Computed values

According to r²SCAN+rVV10, the ligand transfer O* + NbF5 → O-NbF4* + F*, which hands F to a top Cu atom (originally bonded to 3 O) on bare CuO(111) (1.39 nm² cell) (remark: r2SCAN+rVV10 distorts this crystal's cell) has a length of the new F-Cu bond in the product of 1.92 Å and a length of the new Nb-O bond in the product of 2.01 Å.